First-principles data

With r²SCAN+rVV10, without spin-orbit coupling, averaged at 300 K, over all directions, we obtain for As2S9 [C2221] a direction-averaged hole mass of 2.94 m0. Calculations on ordered MgBe3Te1.5Se2.5 [Pm] with r²SCAN+rVV10, without spin-orbit coupling, averaged at 300 K, over all directions yield a direction-averaged hole mass of 0.77 m0.